compound	symmetry	system	method	remark	result
interstitially dissolved C at the 53° asymmetric (12 -10 -2 3)/(-4 -6 10 13) grain boundary of hcp Ru	-	123 sites prescreened with a machine-learned potential, this one at rank 90 from the most stable, 0.77 solute atoms per square nanometre	PBEsol + Landauer transport	the same calculation in r2SCAN missed its lab check on pure metals' clean boundaries	specific resistance added to the clean boundary's 0.021 fΩ m²; specific resistance 0.809 fΩ m²; mean electron reflection probability (incident from the (12 -10 -2 3) grain) 52.5 %; mean electron reflection probability (incident from the (-4 -6 10 13) grain) 59.6 %; Landauer conductance per area 0.6933 ×10¹⁵ S/m²
F-doped silicon oxide (SiOF) with 7 at.% F (amorphous Si₃₆F₈O₆₈ model)	-	one NH3 molecule, at the saddle point of the hop through one cell's limiting aperture, a ring window of 8 Si and 8 O atoms, centered 1.71 Å from the closest atom of the undeformed glass, nearest contact H–O 2.15 Å	r2SCAN+rVV10	the glass is a bond-switching model; a lower path may be missing	Bader charge of the molecule 0.02 e; longest bond length in the molecule 1.022 Å; largest displacement of an atom of the glass 1.27 Å; strain energy of the glass 0.60 eV
a-InGaO (In:Ga = 1:1)	-	O atom (bonded to 2 In and 1 Ga; 2.65 Å from the defect) at interstitial H (charge -1; as H on metal; nearest metals Ga at 1.8 Å, In at 2.0 Å, In at 2.7 Å, In at 3.1 Å and In at 3.4 Å)	HSE06 on r2SCAN geometries	such values missed their lab check; a learned potential made the glass; usually not the lowest form at this charge; includes a lasting rearrangement of the glass	quadrupole coupling C_Q of ¹⁷O -3.08 MHz
ZnCl* + H* → Zn* + HCl* on the Co(0001) surface	-	-	rev-vdW-DF2	this method puts whole depositions too far uphill	reaction energy (each species adsorbed separately) 1.51 eV
a free-standing (110) film of 4 cation layers cut from tetragonal (P42/nmc) Hf0.5Zr0.5O2	-	indexed on a 3.6 × 3.6 × 5.2 Å cell, Hf and Zr in alternate planes, in-plane lattice relaxed, with areas as cut, bare, held to its symmetry	PBEsol on r2SCAN+rVV10 geometries	not checked against measurements; keeps its phase only while its symmetry is held	surface energy (mean of both faces) 1.97 J/m²; energy relative to the bulk monoclinic (P21/c) phase 913.7 meV per cation; magnitude of the difference between its faces' vacuum levels 0.00 eV
bare (110) face of tungsten	-	NH3 adsorbed on a full inhibitor layer of butanethiol (bound by BuSH → C4H9* + S* + ½ H2; 2.7 per nm²), lateral cell area 1.48 nm², under 10 Pa of gas	transition-state theory on optB88-vdW//r2SCAN+rVV10	r2SCAN+rVV10 missed its lab check on layers' densities and losses; includes a rearrangement of the surface	log10 of the equilibrium fractional coverage by the intact molecule, ignoring reactions (250 °C) -9.8
a Si dangling bond (backed by three C) near the interface of SiO2 on 4H-SiC(1-100)	-	0.4 Å into the 4H-SiC from interface 2	hybrid DFT (HSE06)	one site in one model; a nearby site is lower; a lower state of another sort isn't counted; this method failed its lab check	vertical level above valence band of 4H-SiC (charge 0 to -1) 3.42 eV; relaxation energy after the vertical transition (charge 0 to -1) 0.55 eV; vertical level above valence band of 4H-SiC (charge -1 to 0) 2.06 eV; relaxation energy after the vertical transition (charge -1 to 0) 0.81 eV; mass-weighted displacement ΔQ between the charge states (0/-1) 1.8 amu^½ Å
Rh	Fm-3m, no. 225	diffusion of interstitial S	r2SCAN+rVV10 + harmonic transition-state theory on rescaled r2SCAN geometries and vibrations	not checked against measurements; the small cell strains the saddle, raising its energy; most of the impurity would be trapped at vacancies, so a measured diffusivity would be lower	log10 of the diffusivity in m²/s (100 °C) -31.6; log10 of the diffusivity in m²/s (400 °C) -20.2; log10 of the diffusivity in m²/s (800 °C) -15.0; activation energy of diffusion (Arrhenius slope at 400 °C) 1.88 eV; log10 of the diffusion prefactor D0 in m²/s (400 °C) -6.2